ZrTiO4 (#115) by r2SCAN => volume 10.6 Å³/atom
HfWO5 (#107), under 6 GPa by HSE06@PBE => theoretical smallest direct gap 3.391 eV
In4SeS (#156) by rev-vdW-DF2 => density 5.968 g/cm³, mean distance to the nearest neighbour 2.878 Å, lattice constant a 3.990 Å, lattice constant c 23.02 Å, mean distance from the In site to its first shell of neighbours 3.037 Å
Co3CAs (#63) by PBE => energy of formation 0.01 eV/atom